Q: What does HSEsol give for Fe$_2$AsPTe$_2$ in P$\bar{1}$?
A: The bulk modulus is 139 GPa.

Task: estimate the MACE-MPA-0 (machine-learned potential) result for Ru$_2$YSiP in I4mm.
Answer: bulk modulus 139 GPa

Task: estimate the HISS result for Cs$_2$TeBr$_4$I$_2$ in I4/mmm.
Answer: bulk modulus 9 GPa

Task: estimate the rVV10 result for Zr3Se2Te4 in P-3m1.
Answer: bulk modulus 31 GPa

Q: What does PET-OMAD-S (machine-learned potential) give for AuK$_2$P in Cmcm?
A: The bulk modulus is 22 GPa.

Q: What does PET-OMat-S+D3(BJ) (machine-learned potential) give for Sr$_2$Ba$_2$SbBr$_5$ in Immm?
A: The bulk modulus is 23 GPa.

Task: estimate the DFT-HSE06 result for ordered MgAl$_{2.5}$In$_{0.5}$ in C222.
Answer: bulk modulus 63 GPa

Task: estimate the DFT-PBEsol result for MgSrSi$_3$ in I$\bar{4}$m2.
Answer: bulk modulus 57 GPa

Task: estimate the DFT-PBEsol result for Ir$_2$TaSc in Pm.
Answer: bulk modulus 218 GPa

Q: What does PET-OMat-S (machine-learned potential) give for Al$_4$CdAs$_4$S in R3m?
A: The bulk modulus is 63 GPa.

Q: What does DFT-HSE06 give for Rh$_3$NbGe$_2$ in P4/mmm?
A: The bulk modulus is 226 GPa.

Q: What does DFT-HSE06 give for AgPd$_4$Y in F$\bar{4}$3m?
A: The bulk modulus is 129 GPa.